Calculated properties

rev-vdW-DF2 predicts that EtOH adsorbed on Co(0001), with a full layer of H in fcc hollows (coverage 1.19 per nm², intact) (remark: not checked against measurements) has an E_slab+ads − E_slab − E_ads,free of -0.29 eV. r²SCAN+rVV10 predicts that Pt(MeCp)Me3 adsorbed on a free monolayer of MoS2, with one top S in 16 missing (0.72 intact molecules per nm²) (remark: a bond of the surface opens) has a shortest nonbonded distance from H of the adsorbed species to S of the substrate surface of 2.79 Å and a largest change in C-C bond length on adsorption of 0.016 Å. a mean-field microkinetic model on rev-vdW-DF2 (worse than guessing on published processes) gives thermal atomic layer deposition of Ru on Ru(0001) using CpRu(CO)2Et and N2H4 (doses: 10 Pa for 2 s then 100 Pa for 10 s, with 5 s purges) (remark: this model missed its lab check; the model has no sink for the precursor's carbon, so any that stays limits growth; no growth of Ru, with solid C favoured; that may be false, as this functional puts deposition too far uphill) a net per-cycle Ru growth at 100 °C of 0.00 atoms/nm², a net per-cycle Ru growth at 200 °C of 0.00 atoms/nm² and a net per-cycle Ru growth at 300 °C of 0.00 atoms/nm². r²SCAN-D4//ωB97X-D3(BJ) predicts that the gas-phase dissociative ionization e⁻ + InOBr → InBr + O⁺ + 2 e⁻ (remark: not checked against measurements) has an Eth (thermochemical, 0 K) of 16.11 eV. detailed balance with unit sticking on RPBE//rev-vdW-DF2 gives AlH(CH3)Br on the Al-terminated (110) surface of Al3Ti (remark: the same calculation in rev-vdW-DF2 missed its lab check on binding energies) a log10(kd/s⁻¹) for desorption at 200 °C of 5.7, a log10(kd/s⁻¹) for desorption at 300 °C of 7.7 and a log10(kd/s⁻¹) for desorption at 400 °C of 9.1. DFT (r2SCAN) gives an O atom (bonded to 1 In and 2 Ga; 3.13 Å from the defect) at an O vacancy holding one H (charge +1; as H on metal; the missing O was bonded to 3 In and 1 Ga; nearest metals In at 1.9 Å, In at 2.5 Å, In at 2.6 Å, Ga at 2.7 Å and Zn at 3.0 Å) in non-crystalline In–Ga–Zn oxide with [In]:[Ga]:[Zn] = 1:2:1 (remark: such values missed their lab check; a learned potential made the glass; includes a lasting rearrangement of the glass) a ¹⁷O quadrupolar coupling constant C_Q of 5.29 MHz and a ηQ of 0.28. HSE06-D3(BJ)//r²SCAN+rVV10 gives bis(cyclopentadienyl)dimethylhafnium adsorbed on a full inhibitor layer of trimethoxy(propyl)silane (bound by Si(nPr)(OMe)3 + H* → SiC5H13O2* + CH4O; 2.5 per nm²) on amorphous HfO2 with 6.7 OH per nm² (1.19 nm² cell) (remark: not checked against measurements; one patch of a glass that a learned potential made) a molecular adsorption energy, E(surface + molecule) − E(surface) − E(molecule) of -0.73 eV. optB88-vdW//rev-vdW-DF2 gives PF3 adsorbed on Al/Ni-terminated NiAl(110) precovered with 4.9 Al(CH3) per nm² (1.64 nm² cell) (remark: the same calculation in rev-vdW-DF2 missed its lab check on clean surfaces) a chemisorption or physisorption energy (negative if bound) of -1.12 eV. r²SCAN+rVV10 predicts that the reaction O-H* + (O)2AlMe* → (O)3Al* + CH4 (later ligand exchange; following O-H* + AlMe3 → O-AlMe2* + CH4 and then O-H* + O-AlMe2* → (O)2AlMe* + CH4; the grafted Al is bonded to two O and one OH of the surface) on OH-covered a-SiO2 with 4.1 OH nm⁻² (cell cross-section 1.45 nm² parallel to the surface) (remark: one patch of a glass that a learned potential made) has a d(H–C) at the TS (bond formed) of 1.51 Å, a d(O–H) at the TS (bond cleaved) of 1.19 Å, a d(Al–C) at the TS (bond cleaved) of 2.06 Å and a lower bound on the size of the imaginary frequency along the reaction coordinate at the TS of 1234 cm-1. rev-vdW-DF2 predicts that the decomposition of surface-bound SiIOCH(CH3)2 to surface-bound CH3CH(CH3)O and SiI on silicon-terminated C54-TiSi2(111) has a dTS(O-Si), breaking bond of 2.09 Å, an absolute value of the transition-state imaginary frequency, frozen slab of 92 cm-1, a Q_ads^TS (Bader, net) of -0.80 e and a ZPE(TS) − ZPE(reactant state) of -0.03 eV. rev-vdW-DF2 gives SiH3(NEt2) adsorbed on bare Ir(111) (coverage 0.98 per nm², reacted: split into SiC4H10N (on Ir) and 3 × H (on Ir), 3 Si-H bonds opened) a min. d(Si–Ir), adsorbate Si to surface Ir of 2.31 Å. ωB97M-V//ωB97X-D3(BJ) predicts that gaseous MoHCl (name: chlorohydridomolybdenum) has a change in cation energy upon geometry optimization from the neutral structure (cation rearranges) of -0.62 eV and an anion relaxation energy (E_relaxed − E_neutral geometry) of -0.69 eV. PBE0-D3(BJ) predicts that the gas-phase reaction Sn(NEtMe)4 + NH3 → Sn(NH2)(NEtMe)3 + HNEtMe (remark: not checked against measurements) has an enthalpy change of the reaction at 298 K of -1.9 kJ mol⁻¹ and a reaction entropy change at 298 K, 1 bar of 38 J/(mol K). harmonic transition-state theory on r²SCAN+rVV10//rev-vdW-DF2 predicts that the bond scission of adsorbed CH3CH2CH2 that gives CH3CHCH2* and H* on tungsten (110) (remark: the same calculation in rev-vdW-DF2 missed its lab check on barriers) has a lg(k_fwd/s⁻¹) at 200 °C of 11.6, a lg(k_fwd/s⁻¹) at 300 °C of 11.9, a lg(k_fwd/s⁻¹) at 400 °C of 12.1 and a log10 kb (s⁻¹ per site, unit coverages) at 300 °C of 4.4. HSE06 + one-dimensional multiphonon theory gives an indium–oxygen divacancy (V(In)–V(O)) in ZnGaInO4 [P2/m] (ordered cation sublattice, sites In(6 O, d̄ = 2.19 Å) and O(3 In + 1 Zn, d̄ = 2.12 Å), M = 1 μB at q = +2 and 2 μB at q = +1, metastable state for q = +2) (remark: may be a broken-symmetry spin state; one charge is never the lowest (negative U); one charge would lose its carrier to a band; from an extrapolated curve; such values missed their lab check badly, and real capture can be far faster) a hole capture cross section by direct multiphonon emission at 300 K for the defect in charge state +1 of 4.7e-22 cm², a hole capture cross section by direct multiphonon emission at 450 K for the defect in charge state +1 of 2e-20 cm², a nonradiative hole capture coefficient at 300 K, direct multiphonon emission, for a centre initially in charge state +1 of 3.8e-15 cm³/s and an activation energy of the hole capture cross section near 300 K for charge state +1 of 0.28 eV. DFT-PBEsol predicts that Au3K2 [Immm] (r2SCAN-optimized geometry with lattice parameters a < b < c) has a Sharvin conductance per unit area through the (001) plane of 0.135 ×10¹⁵ S/m², a Sharvin conductance per unit area through the (100) plane of 0.298 ×10¹⁵ S/m², a Sharvin conductance per unit area through the (010) plane of 0.311 ×10¹⁵ S/m², a Sharvin conductance per unit area through the (110) plane of 0.345 ×10¹⁵ S/m², a Sharvin conductance per unit area through the (101) plane of 0.287 ×10¹⁵ S/m² and a Sharvin conductance per unit area through the (011) plane of 0.290 ×10¹⁵ S/m². BEEF-vdW on rescaled rev-vdW-DF2 geometries gives Nb-substituted CoSi2(111) (Si-terminated, one Si → Nb, site depth 4.5 Å) (remark: the same calculation in rev-vdW-DF2 missed its lab check on pure metals; the thin clean slab is slightly more stable with its upper planes slid) a substitutional energy of Nb at the Si site (μ_Nb and μ_Si from the pure solids) of 0.53 eV and a solute segregation energy (zero at the corresponding site 6.1 Å deep, negative where this site is more stable) of 0.02 eV. ωB97X-D3(BJ) gives the exchange reaction MoO2Cl2(g) + SiH2I2(g) → MoO2ClI(g) + SiH2ClI(g) a length of the newly formed Mo–I bond in the first product of 2.57 Å, a BO_Mayer(Mo–I) of the new bond in product 1 of 1.12, a Hirshfeld charge of Mo in the first product of 0.82 e, a distance between the newly bonded Si and Cl atoms in the second product of 2.04 Å, a Mayer's bond order for the new silicon-chlorine bond in the second-listed product of 1.18 and a Hirshfeld partial charge q(Si) in the second product of 0.30 e. ωB97X-D3(BJ) gives gaseous WEtF5⁻ (doublet, anion of: ethylpentafluorotungsten) a net atomic charge of tungsten in the Hirshfeld scheme of 0.67 e, an ethyl ligand charge (Hirshfeld) of -0.30 e, a least positive Hirshfeld charge at a single F center of -0.34 e, a most positive fluorine Hirshfeld atomic charge of -0.22 e, a Hirshfeld ρs(W) of 0.80 and a Hirshfeld spin density on the ethyl group of 0.03. rev-vdW-DF2 gives solid Zr(C5H15N2Si)3Cl (C5H15N2Si has SMILES CN(C)[N-][Si](C)(C)C) (molecular solid crystallizing in P21/c, primitive cell containing 4 formula units) a mean Zr–Cl bond distance of 2.513 Å, a mean Zr–N bond distance of 2.210 Å, a closest approach of chlorine and hydrogen atoms in different molecules of 2.52 Å, a shortest intermolecular H···H distance of 2.15 Å and a closest approach of carbon and hydrogen atoms in different molecules of 2.83 Å. r²SCAN+rVV10 predicts that single Sr atom on freestanding pristine monolayer MoTe2 in the 1H phase (at the site where it adsorbs) (remark: this method missed its lab check) has a distance from the sheet's mid-plane of 4.14 Å. ωB97M-V//ωB97X-D3(BJ) predicts that gaseous Mo(SiH3)F4 (name: tetrafluoro(silyl)molybdenum) (remark: not checked against measurements) has an EA_ad of 3.31 eV. ωB97M-V/SMD//B3LYP-D4 with no outer waters gives the aqueous conversion of [Hf(C10H12N2O8)(H2O)2] (dodecahedral, singlet, ligand bound by 2 amine N and 4 carboxyl O) to [Hf(C10H12N2O8)(H2O)] (pentagonal bipyramidal, singlet, ligand bound by 2 amine N and 4 carboxyl O) (balanced by liquid water; ligand, in any protonation state: ethylenediaminetetraacetate) (remark: not checked against measurements) a standard Gibbs free energy change at 25 °C of 18.4 kJ mol⁻¹. DFT (r2SCAN) predicts that an In atom (bonded to 5 O and 1 H; to 6 O without the defect; 2.03 Å from the defect) at an O vacancy holding one H (charge +1; as H on metal; the missing O was bonded to 4 In; nearest metals In at 2.0 Å, In at 2.1 Å, In at 2.4 Å, In at 2.4 Å and In at 3.7 Å) in amorphous In2O3 (remark: such values missed their lab check, which had only other elements; a learned potential made the glass) has a ¹¹⁵In quadrupole coupling C_Q (eQV_zz/h) of 95 MHz and a ηQ of 0.85. ωB97M-V//ωB97X-D3(BJ) predicts that the TiF2⁻ + F dissociation channel of isolated TiF3⁻ (remark: not checked against measurements) has a D(0 K) of 6.28 eV. RPBE on r²SCAN+rVV10 geometries predicts that one Re atom on free-standing pristine monolayer 1T-PtSe2 (remark: the same calculation in r2SCAN+rVV10 missed its lab check; may not be converged; a second code binds it more weakly) has a saddle-point energy for permeation relative to the free atom of -2.63 eV. transition-state theory on optB88-vdW//r²SCAN+rVV10 predicts that the reaction MoOCl4* + H2 → MoHOCl3* + HCl on a-Ta2O5 slab with 4.7 OH per nm² following the reaction MoCl5 → MoCl4(ads) + Cl(ads) (one O migrates from the surface onto Mo during relaxation of the product) (1.27 nm² supercell, gas pressure 10 Pa) (remark: not checked against measurements; one patch of a glass that a learned potential made; the precursor's own reaction is doubtful; the reference surface relaxed to a lower form; the slab has a lower form) has a log₁₀ of the net reaction rate per surface site (s⁻¹) at 150 °C, side reactions ignored of -11.3, a log₁₀ of the net reaction rate per surface site (s⁻¹) at 250 °C, side reactions ignored of -8.6, a log₁₀ of the net reaction rate per surface site (s⁻¹) at 350 °C, side reactions ignored of -6.9 and a log₁₀ of the net reaction rate per surface site (s⁻¹) at 450 °C, side reactions ignored of -5.6. harmonic transition-state theory on optB88-vdW//rev-vdW-DF2 gives the reaction (Cp)* → cyclo[CCHCHCHCH]* + H* on Co/Si-terminated CoSi(100) (remark: the same calculation in rev-vdW-DF2 missed its lab check on barriers; the barrier may be too low, as DFT didn't follow the whole path) a lg(k_fwd/s⁻¹) at 200 °C of 0.3, a lg(k_fwd/s⁻¹) at 300 °C of 2.5, a lg(k_fwd/s⁻¹) at 400 °C of 4.0 and a log10 kb (s⁻¹ per site, unit coverages) at 300 °C of 5.8. r²SCAN+rVV10 predicts that the band of the bend of GeH bonded to two Si (mixed with the bend of H bonded to Ge and Si; the higher in wavenumber of 2 such; one mode per cell) at the reacting site after the step H* + H* → H2(g) (with both atoms from the first of two neighbouring top atoms that aren't dimerised (SiH-H and GeH-H); each site atom also has an outer H) on H-covered Si(001)-2×1 (2.4 nm² cell) (remark: the product may have lower forms) has a harm. freq. of 568 cm-1 and a harmonic frequency of the deuterated isotopologue (D replacing H) of 403 cm-1. rev-vdW-DF2//r²SCAN+rVV10 predicts that the reaction Al(OCH3)2* + F* + Si(CH3)3(OCH3)(g) → Al(OCH3)3* + SiF(CH3)3(g) at a top Al atom (originally bonded to 3 F and 3 O) on fluorinated alpha-Al2O3(0001), 10.2 F/nm² (rebuilt surface structure, A_cell = 1.37 nm²) (remark: not checked against measurements; the starting site has a lower form; the surface has many rebuilt forms, and lower ones may exist) has a ΔE_uptake of the ligand of -0.43 eV. PBE0-D3(BJ)//ωB97X-D3(BJ) predicts that the dissociative attachment of a free electron to IrFCl2 (gas phase, products IrFCl⁻ and Cl) (remark: not checked against measurements) has an Eth (thermochemical, 0 K) of -0.11 eV. DFT (r2SCAN) predicts that an O vacancy with 2 neighboring O replaced by 2 N, near the a-Al2O3/a-InGaZn4O7 interface (0.2 angstroms inside the Al2O3 (amorphous) from interface 1) (remark: one site in one model; a metastable level in HSE06; the glass itself may hold the carrier; a nearby site is lower; a lower state of another sort isn't counted; includes a wider rearrangement of the stack; the same calculation in HSE06 missed its lab check) has a +2/+1 CTL referenced to the VBM of amorphous InGaZn4O7 of 1.09 eV and a +1/0 CTL referenced to the VBM of amorphous InGaZn4O7 of 0.92 eV.